gallium nitride, nitrogen–indium defect pair (N(i)–In(Ga)), spin state with total moment 1 μB for defect charge +2 and 2 μB for defect charge +1
functional: DFT-HSE06
remark: the pair isn't bound at some charges; such values missed their lab check
emission width at 0 K (electron capture at charge +2): 0.51 eV

Ge–Si bond-breaking reaction in the etching of SiGe by aqueous HF2⁻ with NH4⁺, modeled by the Ge(SiH3)2(OH)-SiH3 cluster, direct mechanism with no adduct intermediate, 3 additional explicit waters, preformed etchant complex at 1 mol/L
functional: r2SCAN-D4/SMD//B3LYP-D4
remark: this method missed its lab check
Gibbs energy of the reactant complex relative to the separated reactants (25 °C): 16.9 kJ/mol
Gibbs energy of the intermediate relative to the separated reactants (with the bond broken and a new group on the center, 25 °C): 150.3 kJ/mol
Gibbs energy of the product complex relative to the separated reactants (25 °C): 1.1 kJ/mol

zinc oxide, vacancy–copper defect pair (V(O)–Cu(Zn)), spin state with total moment 1 μB for defect charge +2 and 0 μB for defect charge +1
functional: HSE06 + one-dimensional multiphonon theory
remark: such values missed their lab check badly, and real capture can be far faster
direct multiphonon capture cross-section at 300 K (electron capture at charge +2): 1.7e-13 cm²
direct multiphonon capture cross-section at 150 K (electron capture at charge +2): 3.5e-13 cm²
direct multiphonon capture cross-section at 450 K (electron capture at charge +2): 1e-13 cm²
direct multiphonon capture coefficient at 300 K (electron capture at charge +2): 4e-06 cm³/s
activation energy of the capture cross-section near 300 K (electron capture at charge +2): -0.03 eV

MoF5* on Si-terminated tetragonal MoSi2(112) with I* preadsorbed at 5.6 nm⁻², surface cell area 1.24 nm²
functional: rev-vdW-DF2
remark: this method missed its lab check on clean surfaces; the surface itself rearranges; the layer rearranges into a higher form than its reference, and a lower one may exist; the search may have missed a lower arrangement of the layer; it binds differently on the clean surface
change in adsorption energy from the clean surface (positive if weaker): 1.77 eV